When ordered Mg0.5Zn0.5O (space group P3m1) (+1% (11-20) biaxial strain) is calculated with PBEsol, the static dielectric constant κ is 8. When Sr2SnTiO6 (space group I4/m) (-0.5% biaxial strain in the (100) plane) is calculated with PBEsol, the static dielectric constant κ is 30. When ordered AlP0.2As0.8 (space group R3m) (-0.5% (0001) biaxial strain) is calculated with PBEsol, the static dielectric constant κ is 11. When Al2PAs (space group P-4m2) (-2.4% biaxial strain in the (001) plane) is calculated with PBE, the static dielectric constant κ is 11.